Calculated properties

bare monoclinic WO3(001), ordered monolayer of the amine C18H39N (R-NH2 → RNH2*, R = octadecyl), 1.84 molecules per nm², 1 per cell; rev-vdW-DF2 (remark: this kind of calculation missed its lab check; such tilts were far too large); tilt of the tails from the surface normal 71 degrees
clean Ru(0001) single-crystal surface, ordered monolayer of the alkyne C20H38 (R-C≡CH → RCC* + ½ H2, R = octadecyl), coverage 3.97 molecules nm⁻², 1 per surface cell; rev-vdW-DF2 (remark: this kind of calculation missed its lab check; such tilts were far too large); tilt of the tails from the surface normal 46 degrees